Relaxed structures from a DFT study of an O vacancy near the interface of ZrO2/SiO2 on Si(001)

They can include metastable forms and reference structures, such as a clean host or a free molecule. Learned potentials proposed many of the starting structures, and made any amorphous part.

A periodic cell (H4O129Si122Zr33, charge +2), relaxed in HSE06:
288
Lattice="10.8885 0 0 0 10.8885 0 1.0815 -0.3679 38.1182" pbc="T T T"
O 2.923 2.689 0.147
O 8.43 8.115 0.214
Si 4.097 3.815 0.316
Si 9.589 9.254 0.312
Si 2.083 7.029 0.383
Si 4.175 9.361 0.447
Si 1.674 1.693 0.484
Si 7.572 1.778 0.625
Si 7.322 6.985 0.61
Si 9.249 3.546 0.677
Si 0.338 8.117 1.591
Si 2.909 0.018 1.663
Si 8.566 -0.001 1.742
Si 5.739 2.763 1.698
Si 3.096 5.437 1.73
Si 5.706 8.189 1.789
Si 0.18 2.739 1.905
Si 8.406 5.369 1.874
Si 4.343 1.359 3.021
Si 1.61 9.508 3.047
Si 1.634 4.145 3.106
Si 9.878 6.778 3.058
Si 7.113 9.563 3.086
Si 9.853 1.271 3.234
Si 6.992 4.088 3.202
Si 4.41 6.779 3.152
Si 5.706 0.014 4.423
Si 2.996 2.722 4.411
Si 2.989 8.165 4.423
Si 8.476 8.151 4.407
Si 8.416 2.687 4.474
Si 0.298 5.47 4.49
Si 0.323 10.812 4.532
Si 5.706 5.45 4.57
Si 1.669 1.357 5.82
Si 7.048 1.351 5.821
Si 4.313 4.065 5.838
Si 9.798 4.074 5.808
Si 1.643 6.832 5.826
Si 7.12 6.822 5.835
Si 4.356 9.527 5.795
Si 9.799 9.482 5.836
Si 8.425 -0.016 7.149
Si 3.015 0.002 7.187
Si 0.275 2.711 7.164
Si 5.697 2.716 7.172
Si 8.453 5.434 7.192
Si 2.976 5.455 7.173
Si 0.269 8.143 7.198
Si 5.726 8.176 7.171
Si 9.775 1.35 8.51
Si 1.618 4.102 8.521
Si 7.056 4.072 8.527
Si 4.355 6.798 8.526
Si 1.629 9.518 8.529
Si 7.086 9.536 8.535
Si 4.371 1.366 8.554
Si 9.801 6.795 8.567
Si 5.748 0.012 9.896
Si 11.112 -0.034 9.858
Si 8.4 2.696 9.88
Si 3.008 2.771 9.864
Si 5.704 5.433 9.891
Si 11.153 5.43 9.912
Si 3.006 8.169 9.886
Si 8.423 8.166 9.905
Si 1.612 1.37 11.101
Si 9.733 4.078 11.22
Si 1.635 6.811 11.245
Si 7.039 6.81 11.247
Si 4.404 9.528 11.227
Si 7.076 1.349 11.314
Si 4.367 4.095 11.299
Si 9.757 9.527 11.294
Si 3.018 0.08 12.429
Si 11.103 2.645 12.453
Si 3.013 5.505 12.629
Si 8.39 5.46 12.596
Si 11.156 8.162 12.604
Si 8.375 -0.05 12.721
Si 5.723 2.719 12.682
Si 5.726 8.17 12.656
Si 1.566 4.035 13.727
Si 1.714 9.6 13.765
Si 4.323 1.308 13.962
Si 9.823 1.322 13.951
Si 7.058 4.123 14.039
Si 9.771 6.814 13.964
Si 4.296 6.911 14.074
Si 7.04 9.474 14.175
Si 2.653 2.51 15.082
Si 10.973 5.173 15.091
Si 0.599 0.18 15.172
Si 8.764 2.974 15.203
Si 3.32 8.767 15.24
Si 5.897 5.76 15.332
Si 5.134 10.39 15.26
Si 8.268 7.846 15.487
O 1.607 1.38 15.632
O 9.882 4.078 15.71
O 7.097 6.76 15.805
H 0.867 5.788 16.186
O 3.051 3.338 16.43
O 8.183 2.221 16.54
O 11.232 10.242 16.575
H 5.413 -0.079 16.665
O 5.167 5.382 16.747
O 2.528 8.648 16.715
O 8.922 8.115 16.99
Si 1.312 9.356 17.536
Si 7.875 2.726 18.032
Si 2.585 3.402 17.967
O 6.472 3.526 18.002
O 10.041 5.941 18.035
O 1.07 4.006 18.131
Si 5.314 4.638 18.152
Si 9.808 7.532 18.216
O 11.249 8.259 18.256
O 9.219 3.504 18.547
O 2.644 1.923 18.598
O 3.822 4.215 18.66
Si 10.499 4.518 18.658
O 1.974 10.261 18.714
O 7.531 1.493 19
O 5.911 5.567 19.353
Si 2.034 0.769 19.511
O 9.05 7.765 19.677
O 11.415 1.254 19.912
O 6.641 10.112 20.031
Si 7.526 0.571 20.297
O 10.69 4.755 20.253
O 9.097 0.244 20.59
O 2.894 0.615 20.882
Si 6.303 5.191 20.867
Si 10.389 1.033 21.107
O 7.758 4.591 21.217
Si 9.168 8 21.27
Zr 5.933 8.805 21.294
O 5.221 4.151 21.518
O 6.248 6.651 21.594
O 7.016 1.26 21.67
O 10.285 8.993 21.731
Zr 9.684 4.487 21.837
O 3.208 5.778 21.783
O 10.011 2.415 21.948
O 4.101 8.256 22.041
O 7.781 8.535 22.041
O 2.759 3.19 22.236
O 9.303 6.604 22.151
Si 3.836 4.375 22.278
O 1.502 7.71 22.256
O 11.112 0.327 22.391
Si 2.965 7.198 22.486
O 5.406 10.25 22.623
Zr 3.026 1.066 22.774
O 11.215 4.826 23.237
Zr 11.545 9.258 23.202
Zr 7.507 6.615 23.356
O 2.561 9.993 23.369
Zr 6.519 0.892 23.54
O 4.795 1.926 23.619
O 1.549 1.868 23.858
O 3.811 4.572 23.948
Zr 10.382 1.588 23.996
O 8.788 4.896 24.033
O 6.399 5.017 23.973
O 8.358 2.028 24.084
Zr 1.785 3.871 24.249
O 3.274 7.196 24.159
O 5.828 7.599 24.174
Zr 4.41 9.203 24.18
O 10.572 -0.222 24.827
Zr 10.351 6.064 24.792
O 11.396 7.873 24.78
O 8.635 7.461 24.851
O 6.162 10.195 24.963
Zr 7.468 3.644 25.137
Zr 4.965 5.947 25.112
O 3.646 0.363 25.207
O 10.916 3.098 25.356
O 6.502 1.725 25.588
O 1.291 5.516 25.561
Zr 4.457 2.237 25.752
O 2.638 3.065 26.017
O 5.533 4.044 26.11
Zr 2.067 7.347 26.116
O 3.632 8.794 26.106
O 6.61 6.326 26.494
O 8.545 9.796 26.612
O 9.689 6.04 26.693
O 3.675 6.06 26.666
Zr 6.769 -0.162 26.803
Zr 8.234 7.613 26.834
Zr 10.466 10.46 26.863
O 1.396 0.814 27
O 1.217 9.161 27.004
Zr 2.982 10.511 26.982
O 7.919 3.785 27.063
O 9.858 1.485 27.186
Zr 0.865 2.76 27.226
O 4.639 0.982 27.456
O 6.407 8.922 27.682
Zr 6.425 4.945 28.019
O 9.917 7.973 28.12
O 1.769 6.874 28.206
O 7.183 1.178 28.3
O 10.317 3.965 28.337
Zr 8.817 2.534 28.527
O 2.154 3.815 28.469
Zr 3.29 5.509 28.633
O 4.812 3.765 28.669
O 7.962 6.207 28.699
Zr 9.882 5.923 28.837
O 5.113 6.482 29.007
O 2.779 9.67 28.973
O 10.575 10.345 29.028
Zr 11.667 8.548 29.087
Zr 5.51 1.91 29.311
O 11.699 1.888 29.523
Zr 5.679 8.413 29.471
O 7.208 3.452 29.57
O 5.301 10.554 29.819
O 3.619 1.537 30.023
Zr 2.249 2.981 30.321
O 10.868 7.072 30.336
O 9.182 1.867 30.442
O 2.752 5.186 30.557
O 7.274 8.356 30.576
Zr 3.476 10.415 30.636
Zr 10.775 0.498 30.716
O 9.434 4.605 30.967
O 1.019 9.369 31.025
O 4.37 8.549 31.079
O 5.757 2.535 31.419
Zr 7.818 3.177 31.555
O 1.827 0.892 31.801
O 0.935 3.658 31.831
O 3.443 3.467 32.214
Si 10.456 4.461 32.176
Si 7.357 8.39 32.157
O 9.661 -0.193 32.292
O 7.119 4.927 32.342
Zr 11.284 7.903 32.277
O 2.37 7.233 32.495
Zr 2.282 5.141 32.574
O 8.511 7.322 32.65
Si 4.746 2.651 32.696
O 7.773 1.612 32.755
O 11.133 5.823 32.764
O 7.242 9.845 32.766
O 6.158 7.413 32.913
O 3.107 9.888 32.907
O 4.154 1.164 33.011
Si 8.323 0.159 33.136
Zr 4.028 8.16 33.114
Si 2.651 0.547 33.172
Si 7.362 6.207 33.217
O 9.767 3.605 33.376
O 5.38 3.324 34.022
O 11.043 8.769 34.016
O 1.892 0.757 34.535
O 2.767 5.259 34.463
O 7.571 5.888 34.748
O 8.357 0.103 34.755
O 3.747 7.559 34.937
Si 10.077 3.421 35.025
O 11.602 2.869 35.3
O 3.527 2.471 35.524
O 8.844 2.532 35.508
Si 10.917 8.189 35.542
O 6.265 1.58 35.647
Si 5.145 2.783 35.568
O 9.883 4.898 35.626
Si 2.689 6.458 35.565
O 1.216 7.101 35.605
O 9.479 7.448 35.567
Si 2.009 1.9 35.704
Si 7.868 1.259 35.791
Si 8.758 6.047 35.858
O 5.478 3.772 36.809
O 11.026 9.189 36.819
O 2.936 5.903 37.048
O 1.932 1.197 37.143
O 8.186 0.788 37.279
O 8.006 5.959 37.263
H 5.9 9.572 37.353
H 10.814 3.573 37.457
O 4.179 7.861 38.05

A periodic cell (H4O129Si122Zr33, charge +2), relaxed in HSE06:
288
Lattice="10.8885 0 0 0 10.8885 0 1.0815 -0.3679 38.1182" pbc="T T T"
O 2.957 2.674 0.129
O 8.465 8.101 0.216
Si 4.132 3.8 0.301
Si 2.164 7.052 0.308
Si 9.634 9.23 0.307
Si 1.708 1.681 0.477
Si 4.257 9.402 0.466
Si 7.6 1.759 0.62
Si 7.355 6.977 0.62
Si 9.278 3.532 0.669
Si 0.397 8.098 1.559
Si 2.951 0.026 1.67
Si 8.61 -0.014 1.732
Si 5.775 2.757 1.692
Si 3.121 5.434 1.681
Si 5.755 8.194 1.802
Si 0.213 2.732 1.895
Si 8.445 5.357 1.871
Si 4.379 1.365 3.024
Si 9.926 6.771 3.04
Si 1.649 9.498 3.031
Si 1.667 4.149 3.082
Si 4.431 6.775 3.126
Si 7.162 9.562 3.091
Si 9.888 1.265 3.225
Si 7.025 4.083 3.196
Si 5.744 0.013 4.419
Si 3.028 2.731 4.401
Si 8.524 8.145 4.399
Si 3.021 8.158 4.412
Si 8.448 2.679 4.466
Si 0.335 5.465 4.479
Si 0.358 10.803 4.518
Si 5.73 5.448 4.551
Si 7.081 1.349 5.818
Si 1.701 1.356 5.803
Si 4.344 4.068 5.831
Si 9.83 4.071 5.796
Si 1.675 6.828 5.818
Si 7.151 6.819 5.817
Si 4.389 9.522 5.784
Si 9.836 9.479 5.83
Si 8.458 -0.02 7.142
Si 3.045 0 7.173
Si 0.305 2.706 7.152
Si 5.727 2.715 7.164
Si 8.481 5.43 7.177
Si 3.007 5.455 7.168
Si 0.302 8.139 7.192
Si 5.759 8.172 7.158
Si 9.804 1.348 8.502
Si 4.398 1.364 8.543
Si 1.646 4.099 8.511
Si 7.084 4.071 8.518
Si 4.385 6.799 8.519
Si 1.66 9.518 8.52
Si 7.115 9.533 8.525
Si 9.827 6.792 8.555
Si 5.775 0.009 9.886
Si 11.141 -0.037 9.851
Si 8.426 2.695 9.871
Si 3.034 2.769 9.855
Si 0.29 5.427 9.9
Si 5.732 5.432 9.884
Si 3.034 8.17 9.879
Si 8.45 8.163 9.896
Si 1.637 1.37 11.093
Si 9.756 4.079 11.21
Si 1.659 6.81 11.233
Si 7.064 6.809 11.241
Si 4.431 9.528 11.22
Si 7.1 1.348 11.305
Si 4.391 4.093 11.29
Si 9.782 9.525 11.286
Si 3.045 0.081 12.421
Si 11.123 2.645 12.442
Si 3.035 5.504 12.62
Si 8.415 5.461 12.59
Si 5.749 8.168 12.65
Si 11.179 8.158 12.596
Si 8.397 -0.052 12.711
Si 5.746 2.717 12.674
Si 1.583 4.037 13.716
Si 1.737 9.599 13.752
Si 9.841 1.323 13.941
Si 4.344 1.311 13.958
Si 7.08 4.123 14.031
Si 9.793 6.815 13.963
Si 4.317 6.91 14.067
Si 7.06 9.474 14.168
Si 2.667 2.512 15.072
Si 10.991 5.17 15.086
Si 0.617 0.179 15.155
Si 8.781 2.972 15.199
Si 3.34 8.767 15.231
Si 5.917 5.757 15.326
Si 5.154 10.39 15.254
Si 8.285 7.848 15.485
O 1.626 1.376 15.621
O 9.901 4.074 15.705
O 7.116 6.757 15.799
H 0.885 5.783 16.184
O 3.047 3.352 16.419
O 8.195 2.221 16.535
O 11.241 10.235 16.553
H 5.435 -0.082 16.659
O 5.187 5.373 16.74
O 2.544 8.651 16.704
O 8.929 8.123 16.992
Si 1.322 9.355 17.519
Si 7.881 2.72 18.029
Si 2.581 3.412 17.955
O 6.468 3.503 18.002
O 10.04 5.947 18.034
O 1.07 4.018 18.131
Si 5.32 4.627 18.145
Si 9.818 7.539 18.216
O 11.263 8.257 18.241
O 9.215 3.512 18.542
O 2.632 1.929 18.576
O 3.824 4.218 18.649
Si 10.496 4.524 18.658
O 1.971 10.268 18.697
O 7.557 1.484 19
O 5.918 5.554 19.347
Si 2.02 0.777 19.489
O 9.076 7.78 19.684
O 11.399 1.26 19.891
O 6.642 10.117 20.038
Si 7.524 0.578 20.309
O 10.678 4.758 20.255
O 9.092 0.253 20.632
O 2.883 0.627 20.857
Si 6.281 5.188 20.871
Si 10.397 1.046 21.11
O 7.738 4.601 21.24
Si 9.166 8.009 21.279
Zr 5.917 8.803 21.288
O 5.189 4.152 21.513
O 6.214 6.65 21.592
O 6.99 1.279 21.667
Zr 9.673 4.496 21.841
O 3.184 5.792 21.785
O 10.254 9.022 21.772
O 10.011 2.424 21.955
O 4.08 8.269 22.038
O 7.764 8.517 22.031
O 2.72 3.205 22.222
O 9.306 6.611 22.155
Si 3.803 4.383 22.271
O 1.482 7.73 22.264
O 11.169 0.359 22.379
Si 2.946 7.213 22.489
O 5.432 10.227 22.632
Zr 2.963 1.087 22.748
O 11.197 4.837 23.243
Zr 11.539 9.282 23.216
Zr 7.487 6.613 23.344
O 2.565 10.012 23.375
Zr 6.492 0.899 23.536
O 4.739 1.891 23.612
O 1.536 1.897 23.889
O 3.787 4.572 23.943
Zr 10.369 1.611 24.004
O 8.767 4.904 24.03
O 6.375 5.017 23.967
O 8.339 2.032 24.086
O 3.255 7.207 24.163
O 5.809 7.601 24.172
Zr 4.396 9.212 24.191
Zr 1.764 3.895 24.27
O 10.565 -0.203 24.814
Zr 10.325 6.085 24.784
O 8.609 7.474 24.836
O 11.377 7.897 24.791
O 6.12 10.208 24.981
Zr 7.444 3.648 25.139
Zr 4.947 5.949 25.107
O 3.603 0.366 25.263
O 10.892 3.114 25.369
O 6.466 1.738 25.575
O 1.262 5.537 25.567
Zr 4.418 2.227 25.755
O 2.615 3.094 26.045
O 5.509 4.05 26.107
Zr 2.045 7.366 26.125
O 3.618 8.797 26.128
O 6.583 6.333 26.483
O 8.52 9.82 26.586
O 9.651 6.044 26.677
O 3.648 6.057 26.665
Zr 6.743 -0.158 26.816
Zr 8.198 7.636 26.818
Zr 10.445 10.471 26.863
O 1.379 0.824 27.021
O 1.204 9.174 27.02
Zr 2.959 10.509 27.028
O 7.896 3.791 27.064
O 9.837 1.498 27.179
Zr 0.84 2.766 27.241
O 4.618 1.002 27.478
O 6.419 8.913 27.691
Zr 6.4 4.95 28.006
O 9.886 7.99 28.087
O 1.747 6.883 28.208
O 7.159 1.194 28.292
O 10.288 3.968 28.34
Zr 8.793 2.532 28.535
O 2.116 3.82 28.517
Zr 3.264 5.51 28.609
O 4.781 3.777 28.657
O 7.92 6.23 28.689
Zr 9.841 5.924 28.805
O 5.082 6.478 29.004
O 2.721 9.674 29.048
O 10.528 10.365 28.995
Zr 11.61 8.553 29.096
Zr 5.485 1.939 29.303
O 11.657 1.889 29.541
Zr 5.691 8.387 29.489
O 7.177 3.463 29.565
O 5.314 10.538 29.794
O 3.609 1.541 30.044
O 10.795 7.041 30.301
O 9.128 1.857 30.444
Zr 2.206 2.949 30.353
O 2.745 5.235 30.579
O 7.266 8.332 30.615
Zr 10.727 0.472 30.725
Zr 3.534 10.41 30.667
O 9.397 4.579 30.998
O 11.681 9.384 31.027
O 4.424 8.539 31.12
O 5.706 2.568 31.413
Zr 7.779 3.175 31.559
O 1.766 0.897 31.804
O 0.926 3.7 31.832
Si 10.428 4.449 32.2
Si 7.284 8.389 32.2
O 9.579 -0.217 32.284
O 3.392 3.514 32.279
O 2.17 7.346 32.312
Zr 11.07 7.922 32.263
O 7.114 4.926 32.366
Zr 2.257 5.255 32.489
Si 4.697 2.664 32.697
O 8.481 7.349 32.692
O 7.717 1.613 32.765
O 11.086 5.821 32.797
O 3.072 9.863 32.81
O 7.157 9.851 32.785
O 4.105 1.164 32.968
O 6.123 7.383 32.958
Si 8.255 0.153 33.138
Zr 3.888 8.026 33.111
Si 2.618 0.502 33.151
Si 7.339 6.202 33.249
O 9.771 3.563 33.394
O 5.38 3.298 34.019
O 10.991 8.79 34.02
O 3.295 5.94 34.126
O 1.904 0.719 34.541
O 8.328 0.085 34.755
O 7.579 5.869 34.773
Si 10.084 3.387 35.036
O 3.636 8.177 35.059
O 11.626 2.858 35.294
O 3.517 2.499 35.513
O 8.86 2.494 35.53
Si 2.839 6.813 35.493
O 1.245 7.061 35.487
Si 10.936 8.163 35.522
Si 5.15 2.773 35.565
O 9.889 4.861 35.643
O 9.511 7.405 35.586
O 6.262 1.568 35.667
Si 2.022 1.87 35.697
Si 7.862 1.235 35.803
Si 8.773 6.016 35.874
O 5.494 3.77 36.797
O 11.088 9.136 36.813
O 3.102 6.058 36.882
O 1.96 1.175 37.14
O 8.19 0.757 37.287
O 8.024 5.942 37.282
H 5.991 9.621 37.382
H 10.85 3.559 37.452
O 4.269 7.9 38.074

A periodic cell (H4O129Si122Zr33, charge +1, net moment 1 μB), relaxed in HSE06:
288
Lattice="10.8885 0 0 0 10.8885 0 1.0815 -0.3679 38.1182" pbc="T T T"
O 2.915 2.68 0.175
Si 4.084 3.812 0.309
O 8.412 8.118 0.261
Si 9.56 9.27 0.335
Si 2.061 7.019 0.379
Si 4.164 9.345 0.448
Si 1.67 1.671 0.473
Si 7.567 1.784 0.627
Si 7.322 6.96 0.61
Si 9.249 3.543 0.683
Si 0.323 8.119 1.591
Si 2.905 0.008 1.667
Si 5.729 2.764 1.698
Si 3.081 5.431 1.73
Si 8.542 0.003 1.764
Si 5.695 8.167 1.784
Si 0.176 2.718 1.901
Si 8.405 5.358 1.89
Si 4.338 1.353 3.021
Si 1.601 9.501 3.05
Si 1.624 4.132 3.103
Si 9.873 6.777 3.064
Si 7.093 9.55 3.088
Si 9.843 1.269 3.244
Si 6.983 4.081 3.209
Si 4.396 6.769 3.154
Si 5.692 0.004 4.427
Si 2.987 2.714 4.412
Si 8.464 8.145 4.411
Si 2.978 8.157 4.426
Si 8.406 2.682 4.483
Si 0.29 5.46 4.49
Si 0.314 10.806 4.536
Si 5.695 5.444 4.573
Si 7.038 1.341 5.825
Si 1.66 1.351 5.823
Si 4.303 4.058 5.841
Si 9.788 4.071 5.813
Si 1.633 6.822 5.829
Si 7.109 6.816 5.839
Si 4.343 9.52 5.8
Si 9.789 9.476 5.839
Si 3.003 -0.004 7.192
Si 8.416 -0.024 7.154
Si 0.265 2.706 7.167
Si 5.688 2.708 7.174
Si 2.967 5.448 7.178
Si 8.443 5.429 7.196
Si 0.259 8.135 7.2
Si 5.715 8.171 7.174
Si 9.765 1.344 8.514
Si 1.608 4.096 8.526
Si 7.045 4.065 8.53
Si 4.345 6.792 8.53
Si 1.617 9.511 8.532
Si 7.076 9.53 8.54
Si 4.36 1.361 8.558
Si 9.79 6.789 8.571
Si 5.738 0.007 9.9
Si 11.102 -0.04 9.862
Si 8.39 2.69 9.884
Si 2.998 2.766 9.87
Si 5.694 5.427 9.895
Si 11.142 5.424 9.916
Si 2.995 8.164 9.889
Si 8.412 8.16 9.91
Si 1.601 1.365 11.106
Si 9.722 4.072 11.226
Si 1.624 6.806 11.248
Si 4.394 9.523 11.23
Si 7.065 1.344 11.319
Si 4.356 4.09 11.303
Si 7.028 6.803 11.252
Si 9.747 9.522 11.299
Si 3.008 0.075 12.434
Si 11.092 2.64 12.459
Si 3.003 5.502 12.633
Si 8.378 5.453 12.602
Si 11.146 8.157 12.608
Si 8.365 -0.054 12.725
Si 5.712 2.714 12.688
Si 5.715 8.166 12.659
Si 1.557 4.031 13.731
Si 1.702 9.596 13.77
Si 4.312 1.304 13.967
Si 9.811 1.317 13.957
Si 7.044 4.117 14.049
Si 9.762 6.808 13.965
Si 4.285 6.911 14.077
Si 7.03 9.468 14.178
Si 2.644 2.509 15.09
Si 10.962 5.168 15.094
Si 0.587 0.175 15.178
Si 8.75 2.966 15.213
Si 3.308 8.766 15.248
Si 5.883 5.759 15.338
Si 5.125 10.386 15.264
Si 8.262 7.841 15.49
O 1.595 1.377 15.628
O 9.87 4.072 15.704
O 7.089 6.755 15.801
H 0.857 5.785 16.187
O 3.039 3.334 16.437
O 8.178 2.211 16.549
O 11.223 10.241 16.58
H 5.407 -0.081 16.667
O 5.143 5.394 16.748
O 2.518 8.653 16.72
O 8.919 8.113 16.985
Si 1.305 9.361 17.55
Si 7.864 2.733 18.04
Si 2.575 3.4 17.978
O 6.467 3.543 17.971
O 10.036 5.942 18.032
O 1.062 4.009 18.129
Si 5.306 4.648 18.155
Si 9.798 7.533 18.223
O 11.24 8.26 18.255
O 9.213 3.507 18.538
O 2.636 1.922 18.605
O 3.816 4.217 18.658
Si 10.492 4.522 18.671
O 1.969 10.269 18.719
O 7.495 1.515 19.013
O 5.909 5.577 19.344
Si 2.032 0.772 19.535
O 9.03 7.774 19.668
O 11.412 1.256 19.922
O 6.621 10.125 20.032
Si 7.511 0.58 20.308
O 10.686 4.76 20.257
O 9.089 0.258 20.559
O 2.895 0.616 20.895
Si 6.313 5.209 20.864
Si 10.372 1.041 21.111
O 7.763 4.587 21.183
Si 9.163 8.014 21.265
Zr 5.93 8.829 21.324
O 5.224 4.174 21.508
O 6.273 6.673 21.578
O 7.021 1.256 21.688
O 10.302 8.991 21.694
O 3.207 5.792 21.765
O 10 2.426 21.942
Zr 9.677 4.491 21.852
O 4.094 8.268 22.003
O 7.792 8.568 22.047
O 9.289 6.613 22.131
O 2.782 3.193 22.231
O 1.5 7.717 22.247
Si 3.839 4.394 22.273
O 11.068 0.324 22.395
Si 2.966 7.213 22.474
O 5.373 10.284 22.637
Zr 3.059 1.07 22.798
O 11.22 4.829 23.227
Zr 11.537 9.264 23.199
Zr 7.514 6.64 23.368
O 2.55 9.997 23.364
Zr 6.527 0.897 23.571
O 4.814 1.95 23.641
O 1.553 1.863 23.832
O 3.808 4.605 23.933
O 6.405 5.035 23.95
Zr 10.384 1.589 24.012
O 8.793 4.907 24.017
O 8.36 2.039 24.082
O 3.282 7.224 24.143
Zr 1.793 3.871 24.245
O 5.83 7.626 24.153
Zr 4.397 9.225 24.2
O 10.577 -0.223 24.819
Zr 10.36 6.066 24.796
O 8.652 7.478 24.841
O 11.398 7.875 24.769
O 6.168 10.2 24.969
Zr 7.464 3.655 25.133
Zr 4.972 5.961 25.1
O 3.653 0.357 25.196
O 10.936 3.103 25.348
O 1.303 5.52 25.549
O 6.516 1.726 25.602
Zr 4.469 2.23 25.782
O 2.653 3.064 25.994
O 5.535 4.049 26.081
Zr 2.071 7.354 26.117
O 3.644 8.799 26.119
O 6.633 6.313 26.46
O 3.681 6.075 26.638
O 8.542 9.814 26.598
O 9.697 6.04 26.684
Zr 6.759 -0.17 26.829
Zr 8.237 7.628 26.832
Zr 10.466 10.459 26.87
O 1.407 0.816 26.98
O 7.934 3.787 27.047
O 1.225 9.165 26.993
Zr 2.975 10.505 27.007
O 9.871 1.494 27.164
Zr 0.881 2.759 27.239
O 4.65 0.957 27.457
O 6.44 8.886 27.67
Zr 6.44 4.944 28.009
O 9.914 7.99 28.091
O 1.777 6.885 28.186
O 7.199 1.183 28.294
O 10.332 3.967 28.321
O 2.194 3.791 28.446
Zr 8.836 2.529 28.526
O 4.84 3.737 28.633
Zr 3.29 5.507 28.618
O 7.962 6.231 28.686
Zr 9.888 5.921 28.83
O 5.145 6.445 28.973
O 2.731 9.708 28.999
O 10.575 10.368 28.991
Zr 11.648 8.554 29.098
Zr 5.532 1.925 29.325
O 11.717 1.903 29.518
Zr 5.744 8.361 29.485
O 7.234 3.469 29.558
O 5.354 10.517 29.79
O 3.661 1.541 30.041
Zr 2.274 3.003 30.343
O 10.851 7.054 30.295
O 9.181 1.855 30.431
O 2.728 5.205 30.492
O 7.344 8.361 30.591
Zr 3.554 10.392 30.64
Zr 10.815 0.491 30.716
O 9.472 4.576 30.952
O 4.397 8.483 31.005
O 11.756 9.385 31.019
O 5.793 2.539 31.419
Zr 7.859 3.175 31.548
O 1.83 0.899 31.79
O 0.991 3.697 31.825
O 3.495 3.541 32.18
Si 10.502 4.462 32.166
Si 7.412 8.409 32.173
O 9.689 -0.158 32.309
O 7.202 4.936 32.337
Zr 11.152 7.926 32.307
O 2.184 7.361 32.51
Zr 2.34 5.287 32.571
Si 4.749 2.678 32.677
O 8.592 7.355 32.665
O 7.795 1.636 32.783
O 11.092 5.849 32.755
O 3.144 9.86 32.779
O 7.281 9.864 32.771
O 6.247 7.409 32.914
O 4.151 1.191 32.991
Si 8.352 0.183 33.146
Si 2.681 0.486 33.133
Zr 4.054 7.981 33.065
Si 7.435 6.214 33.212
O 9.816 3.581 33.362
O 5.386 3.328 34.023
O 10.983 8.813 34.063
O 1.949 0.687 34.524
O 2.541 5.214 34.522
O 7.637 5.876 34.742
O 8.383 0.113 34.768
O 3.763 7.449 34.925
Si 10.112 3.4 35.003
O 11.604 2.787 35.31
O 3.541 2.44 35.538
O 8.855 2.551 35.514
Si 5.151 2.774 35.554
O 9.944 4.88 35.623
Si 2.644 6.439 35.577
O 9.5 7.439 35.633
Si 10.905 8.242 35.579
O 6.282 1.585 35.656
Si 2.03 1.841 35.679
O 1.242 7.217 35.718
Si 7.886 1.274 35.787
Si 8.811 6.019 35.862
O 5.467 3.76 36.813
O 10.959 9.255 36.859
O 1.952 1.152 37.135
O 2.911 5.877 37.067
O 8.194 0.8 37.282
O 8.05 5.909 37.269
H 5.893 9.561 37.36
H 10.819 3.579 37.47
O 4.162 7.852 38.062
